Computed values

the reaction Ru(hfac)2(CO)2* + O* → Ru(CF3C(O)CC(CF3)O)(hfac)(CO)2* + OH* on Ru(0001) (hfac: hexafluoroacetylacetonate) was studied in rev-vdW-DF2 (remark: this method missed its lab check), where its Ea relative to separately adsorbed reactants equals 2.32 eV.

Within optB88-vdW//rev-vdW-DF2, CH_ads + O_ads → OH_ads + C_ads on the (321) surface of molybdenum (remark: the same calculation in rev-vdW-DF2 missed its lab check) is found to have an Ea relative to separately adsorbed reactants of 1.30 eV.